Calculations on one Cr atom on free-standing graphene with a single C vacancy, at 6% biaxial tension with rev-vdW-DF2 on r2SCAN+rVV10 geometries (remark: not checked against measurements; leaving the opening costs more) yield a through-sheet diffusion barrier from where the atom lands of 1.09 eV. With RPBE on r2SCAN+rVV10 geometries, we obtain for one In atom on free-standing monolayer 1T-PtSe2 with two Se vacancies, one in each face and as close as they can be (remark: not checked against measurements; may not be converged; a trap on the path costs more to leave; leaving the opening costs more) a through-sheet diffusion barrier from where the atom lands of 1.12 eV. Calculations on isolated Li atom on substrate-free 1H-MoS2 single layer with a through-thickness S divacancy, one S atom missing from each face at the same lateral site with HSE06+rVV10 on r2SCAN+rVV10 geometries (remark: not checked against measurements; the path crosses beside the opening) yield a through-sheet diffusion barrier from where the atom lands of 4.60 eV. Calculations on Cu on pristine free-standing 1L h-BN (single atom) with r2SCAN+rVV10 (remark: not checked against measurements) yield a through-sheet diffusion barrier from where the atom lands of 6.47 eV. Calculations on one Au atom on defect-free freestanding single-layer 1H-MoS2 with r2SCAN+rVV10 (remark: not checked against measurements) yield a through-sheet diffusion barrier from where the atom lands of 6.14 eV. Calculations on one Mo atom on unsupported 1T-PtSe2 monolayer with one missing Pt atom with HSE06+rVV10 on r2SCAN+rVV10 geometries (remark: not checked against measurements; a trap on the path costs more to leave; leaving the opening costs more) yield an Ea for penetration of the sheet from above, from the landing site of 0.44 eV and an Ea for penetration of the sheet from below, from the landing site of 3.37 eV. With rev-vdW-DF2 on r2SCAN+rVV10 geometries, we obtain for one Fe atom on free-standing pristine monolayer GaS (remark: not checked against measurements; a trap on the path costs more to leave) a through-sheet diffusion barrier from where the atom lands of 0.04 eV. Calculations on one Y atom on free-standing monolayer 1H-MoS2 with two neighbouring empty S columns with HSE06+rVV10 on r2SCAN+rVV10 geometries (remark: not checked against measurements; leaving the opening costs more) yield a through-sheet diffusion barrier from where the atom lands of 2.75 eV. Calculations on W on pristine free-standing 1L h-BN (single atom) with rev-vdW-DF2 on r2SCAN+rVV10 geometries (remark: not checked against measurements; assumes that the spin changes freely) yield a through-sheet diffusion barrier from where the atom lands of 3.53 eV. Calculations on Ni/1H-MoSe2 monolayer with one upper-face Se monovacancy (one Ni atom, no substrate) with RPBE on r2SCAN+rVV10 geometries (remark: not checked against measurements) yield an Ea for penetration of the sheet from above, from the landing site of 2.82 eV and an Ea for penetration of the sheet from below, from the landing site of 1.42 eV. With RPBE on r2SCAN+rVV10 geometries, we obtain for one Pt atom on free-standing pristine monolayer 1T-ZrS2 (remark: not checked against measurements; may not be converged) a through-sheet diffusion barrier from where the atom lands of 2.14 eV. Calculations on lone Au atom on a substrate-free h-BN monolayer having a divacancy with rev-vdW-DF2 on r2SCAN+rVV10 geometries (remark: not checked against measurements; leaving the opening costs more) yield a through-sheet diffusion barrier from where the atom lands of 0.16 eV. Calculations on one Ga atom on free-standing pristine monolayer 1T-HfSe2 with RPBE on r2SCAN+rVV10 geometries (remark: not checked against measurements; may not be converged) yield a through-sheet diffusion barrier from where the atom lands of 3.41 eV. With r2SCAN+rVV10, we obtain for single Ag atom on freestanding monolayer h-BN with one B vacancy (remark: not checked against measurements; assumes that the spin changes freely; leaving the opening costs more) a through-sheet diffusion barrier from where the atom lands of 1.30 eV. Calculations on K adatom on porous free-standing graphene lacking one six-atom ring, the 6 dangling-bond edge atoms each capped by one H with RPBE on r2SCAN+rVV10 geometries (remark: not checked against measurements) yield a through-sheet diffusion barrier from where the atom lands of 1.74 eV. With r2SCAN+rVV10, we obtain for one Cr atom on free-standing pristine monolayer GaSe (remark: not checked against measurements; a trap on the path costs more to leave) a through-sheet diffusion barrier from where the atom lands of 0.66 eV. Calculations on one Bi atom on defect-free freestanding single-layer 1H-MoTe2 with HSE06+rVV10 on r2SCAN+rVV10 geometries (remark: not checked against measurements; assumes that the spin changes freely) yield a through-sheet diffusion barrier from where the atom lands of 2.71 eV. Calculations on Cs adatom on free-standing DV-graphene with 4 rim C atoms exchanged for N with HSE06+rVV10 on r2SCAN+rVV10 geometries (remark: not checked against measurements) yield a through-sheet diffusion barrier from where the atom lands of 8.43 eV. With RPBE on r2SCAN+rVV10 geometries, we obtain for one Sn adatom on free-standing monolayer 1H-MoS2 with a 21.8° pentagon-heptagon tilt boundary containing Mo-Mo bonds (remark: not checked against measurements) a through-sheet diffusion barrier from where the atom lands of 3.18 eV. Calculations on one W atom on free-standing monolayer 1H-MoS2 with one S vacancy in the upper face, at 4% biaxial tension with RPBE on r2SCAN+rVV10 geometries (remark: not checked against measurements) yield an Ea for penetration of the sheet from above, from the landing site of 2.07 eV and an Ea for penetration of the sheet from below, from the landing site of 2.07 eV. Calculations on Rh adatom on porous free-standing graphene lacking one six-atom ring, the 6 dangling-bond edge atoms each capped by one F with r2SCAN+rVV10 (remark: not checked against measurements; a trap on the path costs more to leave) yield a through-sheet diffusion barrier from where the atom lands of 1.58 eV. With r2SCAN+rVV10, we obtain for one Ca atom on free-standing monolayer 1H-WSe2 with two Se vacancies, one in each face and as close as they can be (remark: not checked against measurements) a through-sheet diffusion barrier from where the atom lands of 4.34 eV. Calculations on one Cr atom on free-standing pristine monolayer 1T-TiS2 with HSE06+rVV10 on r2SCAN+rVV10 geometries (remark: not checked against measurements; assumes that the spin changes freely) yield a through-sheet diffusion barrier from where the atom lands of 2.13 eV. With HSE06+rVV10 on r2SCAN+rVV10 geometries, we obtain for Ir adatom on free-standing graphene with a divacancy (remark: not checked against measurements; leaving the opening costs more) a through-sheet diffusion barrier from where the atom lands of 0.70 eV.